## Y3NS2 (P-3m1)
r²SCAN results
450 nm reflectance: 5 %
550 nm reflectance: 48 %
633 nm reflectance: 72 %
650 nm reflectance: 75 %

## Sc2Mg3Ru (P4/mmm)
r²SCAN results
450 nm reflectance: 58 %
550 nm reflectance: 65 %
633 nm reflectance: 68 %
650 nm reflectance: 69 %

## FeB4 (Pnnm)
r²SCAN results
450 nm reflectance: 43 %
550 nm reflectance: 37 %
633 nm reflectance: 30 %
650 nm reflectance: 29 %

## PtGd (Pnma)
r²SCAN results
450 nm reflectance: 48 %
550 nm reflectance: 44 %
633 nm reflectance: 43 %
650 nm reflectance: 43 %

## YPo (Fm-3m)
r2SCAN+rVV10 results
450 nm reflectance: 20 %
550 nm reflectance: 14 %
633 nm reflectance: 36 %
650 nm reflectance: 39 %

## InPt2Y2 (P4/mbm)
r²SCAN results
450 nm reflectance: 49 %
550 nm reflectance: 52 %
633 nm reflectance: 52 %
650 nm reflectance: 51 %

## Ag2Al (P21/m)
r²SCAN results
450 nm reflectance: 63 %
550 nm reflectance: 68 %
633 nm reflectance: 69 %
650 nm reflectance: 69 %

## Sn4In3MgSr2 (P-4m2)
r²SCAN results
450 nm reflectance: 61 %
550 nm reflectance: 62 %
633 nm reflectance: 57 %
650 nm reflectance: 56 %

## Sn2RhSc6 (P-62m)
r²SCAN results
450 nm reflectance: 40 %
550 nm reflectance: 44 %
633 nm reflectance: 43 %
650 nm reflectance: 43 %

## Mg6In3Al (P-3m1)
r²SCAN results
450 nm reflectance: 87 %
550 nm reflectance: 86 %
633 nm reflectance: 88 %
650 nm reflectance: 88 %

## Nb4Ga2CN (P-3m1)
r²SCAN results
450 nm reflectance: 53 %
550 nm reflectance: 51 %
633 nm reflectance: 53 %
650 nm reflectance: 54 %

## H2Te (P21/m)
r2SCAN+rVV10 results
450 nm reflectance: 41 %
550 nm reflectance: 46 %
633 nm reflectance: 64 %
650 nm reflectance: 64 %

## Ni4Co3V (I4/mmm)
r²SCAN results
450 nm reflectance: 69 %
550 nm reflectance: 70 %
633 nm reflectance: 69 %
650 nm reflectance: 69 %

## Ni7La3B2 (R-3m)
r²SCAN results
450 nm reflectance: 57 %
550 nm reflectance: 55 %
633 nm reflectance: 54 %
650 nm reflectance: 55 %

## ScMgGa2 (Cmcm)
r²SCAN results
450 nm reflectance: 56 %
550 nm reflectance: 54 %
633 nm reflectance: 55 %
650 nm reflectance: 55 %

## Y4TeS3 (P63/mmc)
r²SCAN results
450 nm reflectance: 28 %
550 nm reflectance: 62 %
633 nm reflectance: 75 %
650 nm reflectance: 76 %

## ZnNi3Y3 (Cmcm)
r²SCAN results
450 nm reflectance: 54 %
550 nm reflectance: 54 %
633 nm reflectance: 54 %
650 nm reflectance: 54 %

## YBaS2 (R3m)
r2SCAN+rVV10 results
450 nm reflectance: 11 %
550 nm reflectance: 5 %
633 nm reflectance: 22 %
650 nm reflectance: 28 %

## ZnNi8Zr3 (R3m)
r²SCAN results
450 nm reflectance: 57 %
550 nm reflectance: 59 %
633 nm reflectance: 62 %
650 nm reflectance: 63 %

## In9Co2K (P6/mmm)
r²SCAN results
450 nm reflectance: 63 %
550 nm reflectance: 61 %
633 nm reflectance: 63 %
650 nm reflectance: 63 %

## SnPdAs (P21/c)
r²SCAN results
450 nm reflectance: 56 %
550 nm reflectance: 56 %
633 nm reflectance: 55 %
650 nm reflectance: 55 %

## Cr2MoB4 (Immm)
r²SCAN results
450 nm reflectance: 47 %
550 nm reflectance: 55 %
633 nm reflectance: 60 %
650 nm reflectance: 61 %

## AgPd5Mg2 (Pbam)
r²SCAN results
450 nm reflectance: 57 %
550 nm reflectance: 55 %
633 nm reflectance: 56 %
650 nm reflectance: 56 %

## In2TiHf (P4/mmm)
r²SCAN results
450 nm reflectance: 45 %
550 nm reflectance: 48 %
633 nm reflectance: 51 %
650 nm reflectance: 52 %

## LaMg3Ag2 (P6/mmm)
r²SCAN results
450 nm reflectance: 55 %
550 nm reflectance: 62 %
633 nm reflectance: 72 %
650 nm reflectance: 71 %

## Tl2PdEu (Cmcm)
r²SCAN results
450 nm reflectance: 53 %
550 nm reflectance: 58 %
633 nm reflectance: 55 %
650 nm reflectance: 55 %

## La2MgCo (C2/m)
r²SCAN results
450 nm reflectance: 55 %
550 nm reflectance: 54 %
633 nm reflectance: 55 %
650 nm reflectance: 56 %

## Ta8Nb (I4/mmm)
r²SCAN results
450 nm reflectance: 42 %
550 nm reflectance: 36 %
633 nm reflectance: 54 %
650 nm reflectance: 60 %

## Al3CuPt4La2 (P-4m2)
r²SCAN results
450 nm reflectance: 52 %
550 nm reflectance: 49 %
633 nm reflectance: 59 %
650 nm reflectance: 60 %

## PdMgTe (Pnma)
r²SCAN results
450 nm reflectance: 38 %
550 nm reflectance: 36 %
633 nm reflectance: 37 %
650 nm reflectance: 38 %

## GaAu14Mg (P4/mmm)
r²SCAN results
450 nm reflectance: 49 %
550 nm reflectance: 60 %
633 nm reflectance: 79 %
650 nm reflectance: 82 %

## In3Rh2MgCa2 (Cm)
r²SCAN results
450 nm reflectance: 48 %
550 nm reflectance: 53 %
633 nm reflectance: 59 %
650 nm reflectance: 59 %